Crystal & Symmetry & Case & Theory & Remark & Result \\
\hline
θ-Al2O3 & C2/m & F on O's site next to interstitial H, charge -1, spin 1/2, on the O site with 3 Al at a mean 1.83 Å, about C1 symmetry, nucleus: Al with 3 O at 1.76 to 1.80 Å and 1 F at 1.93 Å, with the most spin & DD-PBE0 on HSE06 geometries & this charge is never the stable one; the isotropic part lacks core polarization & isotropic ²⁷Al hyperfine coupling a 675 MHz; axial ²⁷Al hyperfine coupling b (A∥ = a + 2b) 29.8 MHz \\
gaseous CoMe(CO)2 & - & name: dicarbonyl(methyl)cobalt & binary-encounter-Bethe (BEB) theory on G0W0 levels//ωB97X-D3(BJ) & not checked against measurements & total electron-impact ionization cross section at 70 eV 13.1 Å²; total electron-impact ionization cross section at 100 eV 13.4 Å²; total electron-impact ionization cross section at 200 eV 11.6 Å²; total electron-impact ionization cross section at 500 eV 7.46 Å²; total electron-impact ionization cross section at 1000 eV 4.71 Å² \\
H$_3$PO$_4$-promoted hydrolysis by water of the Si-O bond of a Si(OH)$_3$-OSi(CH$_3$)$_3$ model cluster (silylated oxide or low-k film), aqueous & - & 3 further explicit waters, etchant at 1 mol/L, associative path & LC-ωPBE-D3(BJ)/SMD//B3LYP-D4 & this method missed its lab check & Gibbs energy of the reactant complex relative to the separated reactants (25 °C) 19.4 kJ/mol; Gibbs energy of the first transition state relative to the separated reactants (Si-O forms and H transfer, 25 °C) 75.1 kJ/mol; Gibbs energy of the first intermediate relative to the separated reactants (adduct, 25 °C) 64.4 kJ/mol; Gibbs energy of the second transition state relative to the separated reactants (2 H transfers, 25 °C) 75.5 kJ/mol; Gibbs energy of the second intermediate relative to the separated reactants (adduct, 25 °C) 80.6 kJ/mol; Gibbs energy of the product complex relative to the separated reactants (25 °C) 35.0 kJ/mol \\
amorphous In-Ga-Zn oxide (In:Ga:Zn = 2:1:3) & - & interstitial H (charge 0; as H on metal; nearest metals Zn at 1.6 Å, Zn at 1.7 Å, Zn at 1.9 Å, Zn at 3.2 Å and Zn at 3.2 Å) & HSE06 & not checked against measurements; a learned potential made the glass; the structure isn't a minimum in HSE06 & energy relative to the mean of the two neighbouring charge states (positive if this form is never stable, counting only the hydride at -1) 2.48 eV \\
adsorbed HI on Ir(111) with preadsorbed CO at 7.8 per nm² & - & 1.03 nm² cell & RPBE//rev-vdW-DF2 & the same calculation in rev-vdW-DF2 missed its lab check on clean surfaces; the layer rearranges into a higher form than its reference, and a lower one may exist; an adsorbed state may be short-lived & adsorption energy (negative if bound) 0.71 eV; change in adsorption energy from the clean surface (positive if weaker) 0.79 eV \\
amorphous form of InGaZnO$_4$ & - & In atom (neighbours O at 2.14, 2.15, 2.16, 2.18, 2.19 and 2.20 Å; nearest metal Zn at 2.95 Å; 3.23 Å from the defect) at an O vacancy with one H 2.7 Å away (charge 0; as H on metal; the missing O was bonded to 1 In, 1 Ga and 1 Zn; the metals nearest to the vacant site are In at 2.0 Å, Zn at 2.1 Å, Zn at 2.3 Å, Zn at 3.1 Å and In at 3.2 Å) & r2SCAN & not checked against measurements; a learned potential made the glass; the structure isn't a minimum in HSE06; it may ionize in a larger cell; this method's Ga and In couplings were 30 to 70% too small in two measured radicals; the isotropic part lacks core polarization; this form is never the stable one in HSE06 & isotropic ¹¹⁵In hyperfine coupling 117 MHz; principal ¹¹⁵In hyperfine value (smallest in size) 116 MHz; principal ¹¹⁵In hyperfine value (middle in size) 117 MHz; principal ¹¹⁵In hyperfine value (largest in size) 119 MHz \\
diamond(111), with one H on each top C atom, after replacing 18.3 H per nm² by F & - & reaction H(surface) + HF(g) → F(surface) + H2(g), 0.88 nm² cell & rev-vdW-DF2//r2SCAN+rVV10 & r2SCAN+rVV10 missed its lab check on metals & mean reaction energy (from zero up to this coverage) 1.13 eV; mean reaction energy (from 13.7 per nm² up to this coverage) 1.61 eV \\
Hf$_{0.5}$Zr$_{0.5}$O$_2$, polar orthorhombic Pca21 structure, O sublattice 3.12% vacant with no charge compensation & - & (001) film at -2% biaxial strain, one quasi-random Hf16Zr16O62 cell, uniform polarization reversal through the tetragonal structure & LDA & not checked against measurements & switching barrier 57.6 meV per formula unit; energy of the reversed state relative to the start, with the dopants left in place 0.6 meV per formula unit; spontaneous polarization (half the charge switched along c) 63.7 μC/cm² \\
amorphous In-Ga-O with In:Ga = 3:1 & - & In atom (bonded to 7 O; to 6 O without the defect; 3.99 Å from the defect) at interstitial H (charge -1; as H on metal; nearest metals In at 1.8 Å, In at 1.9 Å, In at 2.9 Å, In at 3.2 Å and In at 3.3 Å) & r2SCAN & not checked against measurements; a learned potential made the glass; usually not the lowest form at this charge; without the cell's charged background, about 0.2 eV higher per unit of positive charge; with the core hole its sign may differ & initial-state In 1s binding-energy shift (relative to its element's mean in the defect-free film) -0.06 eV; initial-state In 1s binding-energy shift (relative to the same atom without the defect) -0.02 eV \\
gaseous NbCl4(NHtBu) & - & name: (tert-butylamido)tetrachloroniobium & B2GP-PLYP-D3(BJ)//ωB97X-D3(BJ) & not checked against measurements & vertical ionization energy 9.88 eV; vertical electron affinity 2.12 eV; adiabatic electron affinity 2.67 eV; anion vertical detachment energy 2.91 eV \\
one additional O atom incorporated in an amorphous Ti$_{38}$B$_{25}$N$_{37}$ matrix & - & in one cell, at the highest saddle of the easiest endless path, with nearby atoms Ti 1.82, Ti 1.85, Ti 1.91 Å away, without zero-point energy & r2SCAN & not checked against measurements; a most stable site has a host atom moved to another place, and a lower one may have been missed; for H in metallic glasses such barriers are mostly above the measured ones; a learned potential made the glass & activation energy of diffusion 3.67 eV \\
bare Ge(100) p(2×2) surface with tilted dimers & - & C atom (in CH3In; bonded to 3 H and In) of the adsorbed product of the step InMe2* → InMe* + Me* (earlier: InMe3 dissociates at its bond to Me), coverage 0.78 per nm² & r2SCAN on r2SCAN+rVV10 geometries & the product may have lower forms & Bader charge of C (ground state) -0.39 e; Bader charge of C (with the core hole, counting its charge) -1.19 e; adsorbate's gain of Bader electrons with the core hole (which overstates the charge transfer) 0.47 \\
a Si dangling bond (backed by three O) with added S near the interface of SiO2 on Si(110) & - & 4.3 Å into the amorphous SiO2 from interface 2 & TASK & one site in one model; a lower structure may be missing; the same calculation in HSE06 missed its lab check & transition level above valence band of Si (0/-1) 0.12 eV \\
Co in place of one Cu atom in the top plane of the Cu(111) surface & - & - & rev-vdW-DF2 & this method missed its lab check on pure metals & substitution energy (Co taken from ferromagnetic solid Co, Cu returned to solid Cu) 0.96 eV \\
near-interface V_Ga at SiO$_2$/GaN(1$\bar{1}$00) & - & 6.2 Å into the GaN from interface 2, at a site bonded to 4 N & HSE06 & one site in one model; shallow levels aren't counted; the defect moves or rebonds away from this site & stable charge with the Fermi level at the VBM of GaN 3 e; stable charge with the Fermi level at the CBM of GaN -3 e \\
Rh & Fm-3m & Ti-H pair (Ti on Rh's site and interstitial H), 108-site supercell, 3.31 Å apart, sharing 3 host neighbours, H beside 6 Rh & r2SCAN & not checked against measurements & binding energy (positive if they attract) 0.043 eV \\